Computed values

| formula | symmetry | method | result |
|---|---|---|---|
| Al2Ga2P2AsSb | Cm | DFT (PBEsol) | V/N 22.9 A^3/atom |
| Zr<sub>2</sub>Si<sub>2</sub>SeS | P4mm, no. 99 | DFT (PBEsol) | a-axis length 3.538 angstrom; unit-cell edge length c 8.309 angstrom; calculated density 5.581 g/cm³; nearest-neighbor distance averaged over all atoms 2.624 angstrom; average distance between Zr and its 9 nearest neighbours 2.770 angstrom |